DFT results

At the PBEsol+D3 level, cubic perovskite RbMgCl$_{3}$ (+1% biaxial strain in the (110) plane) shows a total energy per atom referenced to zero strain of 0.792 meV per atom and an average in-plane stress (tensile positive) of 0.758 GPa.

At the SevenNet-0 (machine-learned potential) level, Co$_{6}$Zn$_{3}$Si$_{2}$Ge (space group Cmmm) (+2% biaxial strain in the (001) plane, other dimensions held) shows a total energy per atom referenced to zero strain of 12.43 meV per atom and an average in-plane stress (tensile positive) of 8.193 GPa.

According to HSE06+D3(BJ), Sb4Se3 (space group R-3m) (+2% uniaxial strain along [1-100], other dimensions held) has a total energy per atom referenced to zero strain of 3.454 meV per atom and an axial stress under uniaxial loading (tensile positive) of 2.044 GPa.

At the DFT-LDA level, r-BN (-1% uniaxial strain along [11-20]) shows a total energy per atom referenced to zero strain of 2.372 meV per atom and an axial stress under uniaxial loading (tensile positive) of -9.001 GPa.

At the DFT (PBEsol) level, ordered Mg$_{0.2}$Hg$_{0.8}$S$_{0.2}$Te$_{0.8}$ (space group I$\bar{4}$m2) (+0.75% biaxial strain in the (001) plane) shows a total energy per atom referenced to zero strain of 0.434 meV per atom and an average in-plane stress (tensile positive) of 0.284 GPa.

According to MACE-MPA-0 (machine-learned potential), Cu$_{2}$CdSnSSe$_{3}$ (space group Cm) (+1% uniaxial strain along [010]) has a total energy per atom referenced to zero strain of 0.431 meV per atom and an axial stress under uniaxial loading (tensile positive) of 0.568 GPa.

According to DFT (PBEsol), LiScPtSi (space group F$\bar{4}$3m) (+2% biaxial strain in the (001) plane, other dimensions held) has a total energy per atom referenced to zero strain of 9.515 meV per atom and an average in-plane stress (tensile positive) of 5.367 GPa.

According to r2SCAN meta-GGA, RbMgH2F (space group P4/mmm) (+0.75% uniaxial strain along [110]) has a total energy per atom referenced to zero strain of 0.201 meV per atom and an axial stress under uniaxial loading (tensile positive) of 0.633 GPa.

At the B3LYP level, CsKPdGe2 (space group P-6m2) (+1% biaxial strain in the (10-10) plane) shows a total energy per atom referenced to zero strain of 1.805 meV per atom and an average in-plane stress (tensile positive) of 0.621 GPa.

According to DFT (PBEsol), Ba3In2O6 (space group I4/mmm) (-1% biaxial strain in the (110) plane) has a total energy per atom referenced to zero strain of 2.098 meV per atom and an average in-plane stress (tensile positive) of -1.998 GPa.

According to r2SCAN meta-GGA, Sc$_{2}$AlN$_{3}$ (space group Immm) (-1% uniaxial strain along [001]) has a total energy per atom referenced to zero strain of 1.553 meV per atom and an axial stress under uniaxial loading (tensile positive) of -4.503 GPa.

At the DFT (PBEsol) level, CuInSSe (space group I2$_{1}$2$_{1}$2$_{1}$) (-2.25% uniaxial strain along [001]) shows a total energy per atom referenced to zero strain of 1.445 meV per atom and an axial stress under uniaxial loading (tensile positive) of -0.902 GPa.

At the r²SCAN+D3(BJ) level, N (space group P6$_{3}$/mmc) (+1.5% uniaxial strain along [11-20]) shows a total energy per atom referenced to zero strain of -0.288 meV per atom and an axial stress under uniaxial loading (tensile positive) of 0.079 GPa.

According to DFT (PBEsol), Ti$_{4}$Ni$_{4}$In$_{2}$BiSb (space group I$\bar{4}$) (-0.5% biaxial strain in the (001) plane) has a total energy per atom referenced to zero strain of 0.684 meV per atom and an average in-plane stress (tensile positive) of -1.286 GPa.

At the PET-MAD-S 1.6 (machine-learned potential) level, Al$_{4}$N$_{3}$P (space group P$\bar{4}$3m) (+0.75% biaxial strain in the (001) plane) shows a total energy per atom referenced to zero strain of 1.169 meV per atom and an average in-plane stress (tensile positive) of 1.929 GPa.

According to DFT (PBEsol), Na$_{2}$PdH$_{6}$ (space group Fm$\bar{3}$m) (+1% uniaxial strain along [001]) has a total energy per atom referenced to zero strain of 0.114 meV per atom and an axial stress under uniaxial loading (tensile positive) of 0.357 GPa.

At the vdW-DF3-opt1 level, antifluorite Mg$_{2}$C (+1.5% biaxial strain in the (001) plane) shows a total energy per atom referenced to zero strain of 4.182 meV per atom and an average in-plane stress (tensile positive) of 4.021 GPa.

At the PET-OMat-S (machine-learned potential) level, Mn$_{2}$CoZn (space group P4mm) (+1.5% biaxial strain in the (100) plane, other dimensions held) shows a total energy per atom referenced to zero strain of 0.719 meV per atom and an average in-plane stress (tensile positive) of 1.308 GPa.

At the HSE06 hybrid DFT level, ordered Hg$_{0.25}$Zn$_{0.75}$S$_{0.75}$Te$_{0.25}$ (space group R3m) (-0.8% uniaxial strain along [1-100]) shows a total energy per atom referenced to zero strain of 0.316 meV per atom and an axial stress under uniaxial loading (tensile positive) of -0.586 GPa.

At the PET-OMAD-S (machine-learned potential) level, Mg5S3Se2 (space group Cm) (+1.2% biaxial strain in the (001) plane) shows a total energy per atom referenced to zero strain of 1.136 meV per atom and an average in-plane stress (tensile positive) of 0.645 GPa.

At the GFN1-xTB (tight binding) level, Si2GeSn (space group R3m) (+1.6% biaxial strain in the (0001) plane) shows a total energy per atom referenced to zero strain of 5.104 meV per atom and an average in-plane stress (tensile positive) of 2.067 GPa.

At the PET-OMAD-S (machine-learned potential) level, ZnGa$_{2}$SiAs$_{4}$ (space group I$\bar{4}$2m) (-2% biaxial strain in the (100) plane) shows a total energy per atom referenced to zero strain of 6.031 meV per atom and an average in-plane stress (tensile positive) of -2.238 GPa.

According to WC, GaB$_{2}$P$_{3}$ (space group P3m1) (+1.6% biaxial strain in the (0001) plane) has a total energy per atom referenced to zero strain of 5.055 meV per atom and an average in-plane stress (tensile positive) of 3.830 GPa.

At the HISS level, TiMo$_{7}$ (space group P4/mmm) (-2% biaxial strain in the (001) plane) shows a total energy per atom referenced to zero strain of 23.08 meV per atom and an average in-plane stress (tensile positive) of -12.20 GPa.